crystal & system & theory & result \\
\hline
m-HfO₂ & Si-for-Hf substitution, uncharged defect, silicon relaxed away from the ideal site & DFT-HSE06 & interatomic distance between Si and the 7th nearest of the oxygen atoms neighboring it or its starting position 2.90 Å; Si–O stretching force constant for the 7th nearest O among the neighbors of Si and of its initial site -1.5 eV/Å² \\
corundum (Al₂O₃) & Si-for-Al substitution, charge state -1 & DFT-PBEsol & shortest Si–O interatomic distance 1.98 Å; Si–O distance to the 2nd nearest O atom 1.99 Å; Si–O distance (3rd nearest O atom) 2.06 Å; d(Si–O) for the 4th nearest O atom 2.25 Å; d(Si–O) for the 5th–6th nearest O atoms 2.31 Å \\
bromellite (BeO) & Si-for-Be substitution, charge-neutral & DFT-r2SCAN & Si–O interatomic distance (2 closest O neighbours) 1.72 Å; longitudinal force constant ΦL(Si–O) for the 2 O atoms nearest to Si 14.0 eV/Å²; Si–O distance (3rd nearest O atom) 1.76 Å; spring constant for stretching between silicon and the 3rd closest oxygen atom 10.7 eV/Å²; d(Si–O) for the 4th nearest O atom 1.89 Å; bond-stretching force constant k between Si and its 4th closest O atom 0.5 eV/Å² \\